Simulation summary

the reaction Ta(CO)* → Ta* + CO* on Si-terminated TaSi2(10-12) was studied in rev-vdW-DF2, where its transition-state Ta–C bond length for the bond being broken equals 2.84 Å, its magnitude of the TS imaginary frequency with the slab atoms held fixed equals 78 cm⁻¹, its net Bader charge of the adsorbate at the transition state equals 0.15 e and its ZPE correction to E$_a$,fwd equals 0.00 eV. *Ta(CH$_3$)I$_4$ → *TaI$_4$ + *CH$_3$ on the Al-terminated (110) facet of Al$_3$Ta was studied in rev-vdW-DF2, where its transition-state Ta–C bond length for the bond being broken equals 3.29 Å, its magnitude of the TS imaginary frequency with the slab atoms held fixed equals 43 cm⁻¹, its net Bader charge of the adsorbate at the transition state equals -2.07 e and its ZPE correction to E$_a$,fwd equals -0.02 eV. Ta(CH$_3$)(NH$_3$)Cl$_2$* → Ta(NH$_3$)Cl$_2$* + CH$_3$* on the N-terminated ε-TaN(10$\bar{1}$1) surface was studied in rev-vdW-DF2, where its transition-state Ta–C bond length for the bond being broken equals 3.03 Å, its magnitude of the TS imaginary frequency with the slab atoms held fixed equals 64 cm⁻¹, its net Bader charge of the adsorbate at the transition state equals -0.22 e and its ZPE correction to E$_a$,fwd equals -0.06 eV.